Simulation summary

ordered GaSb0.5P0.5 [P-4m2]; optB88-vdW; frequency of the highest optical mode at Γ in the computed cell: 313.7 cm-1; enthalpy of mixing ΔH_mix from the F-43m end members GaSb and GaP: 69.77 meV atom⁻¹